Calculated properties

r²SCAN gives ZnEuSbF (P4/nmm) (+0.75% shear deformation between [001] and [100]) an electronic density of states near the Fermi level (within about 0.2 eV) of 2.026 states/eV per atom, a spin polarization near the Fermi level of 99.00 % and a maximum atom-resolved spin moment of 6.550 Bohr magnetons.
GGA-PBEsol gives a sheet of Ge₂S₃Te (-1.6% in-plane biaxial strain) an electronic density of states near the Fermi level (within about 0.2 eV) of 0.278 states/eV per atom and a mean normal membrane stress (tension positive) of -1.835 N/m.
rev-vdW-DF2 gives CdCl2-type cobalt chloride a second-order elastic constant C44 of 6.40 GPa, a maximum atom-resolved spin moment of 2.481 Bohr magnetons and a Poisson's ratio (Voigt–Reuss–Hill average) of 0.320. Experiment gives it an ordered moment of 3.1 μB (rhombohedral, for Co, neutron diffraction).
HSE predicts that Sn₃CdSe₄ (R3̄m) (remark: doubtful: the gap is so narrow that the bands may be crossed or inverted) has a theoretical band gap Eg of 0.14 eV.
r²SCAN predicts that vanadium monotelluride (Cmcm) (uniaxially strained by +2.4% along [100]) has a total magnetic moment per atom of 0.00 μ_B/atom.
HSEsol gives Pd3Se2 (R32) a theoretical band gap Eg of 0.00 eV.
M06 predicts that C₃H₁₂AlN (R3m) (fixed C₃H₁₂GaN cell) has a theoretical band gap Eg of 7.24 eV.
MACE-MPA-0 (machine-learned potential) gives Cu2Bi2SnO4SeS (Cmcm) a lowest ω_opt(Γ) (< 0 if imaginary) of -204.1 cm-1.
PET-OMat-S (machine-learned potential) predicts that NiBa₂I (P2₁/m) has a volume per atom of 39.8 A^3/atom.
HSE12s gives IrCr₃N (Pm3̄m) (remark: doubtful: the run may have ended in a false, metastable or unconverged electronic or spin state) a maximum atom-resolved spin moment of 0.711 Bohr magnetons.
GGA-PBEsol predicts that Ga₅Ni₂Pt₂Ru (P4mm) (pressure: 4 GPa) has a volume per atom of 13.0 A^3/atom.
HSE predicts that ZnPt₆W (P4/mmm) has a theoretical band gap Eg of 0.00 eV.